* Ca$_{2}$Au$_{3}$Zn$_{4}$Sn (#115): r2SCAN meta-GGA interband ε2 (0.5 eV) 91, interband ε2 (0.75 eV) 44, interband ε2 (1 eV) 34, interband ε2 (1.25 eV) 27, interband ε2 (1.5 eV) 23, interband ε2 (2 eV) 19
* Y2Pt6Ge (P-3m1): r2SCAN meta-GGA reflectance (450 nm) 54 %, reflectance (550 nm) 51 %, reflectance (633 nm) 54 %, reflectance (650 nm) 54 %
* BaSrZn$_{2}$Sn$_{2}$ (#164): r2SCAN meta-GGA nearest neighbours (Zn–Sn) 2.69 Å, nearest neighbours (Sr–Zn) 3.49 Å, nearest neighbours (Ba–Sn) 3.66 Å
* K$_{3}$CdO (#8): HSE06 hybrid DFT calculated band gap 0.0 eV